a-InGaZnO4 at a low density of 5.24 g/cm³, Zn atom (neighbours O at 1.96, 1.97, 1.97 and 2.00 Å; nearest metal Ga at 2.76 Å), non-defective cell, melt-quench realization 2 by DFT-r2SCAN (remark: not checked against measurements; a learned potential made the glass) → ΔEB(Zn 1s, initial state) with respect to the pristine-film Zn average 0.09 eV